unsupported (-111) nanosheet comprising 6 cationic layers of m-ZrO2 (P21/c), clean surface, 2×1 supercell; r²SCAN+rVV10 (remark: not checked against measurements); in-plane surface stress τ in the direction of the 13.52 Å cell vector (positive in tension) 3.64 N/m; transverse surface stress (90° to the 13.52 Å cell axis, tensile > 0) 2.17 N/m; absolute shear surface stress along the 13.52 Å lattice vector 0.17 N/m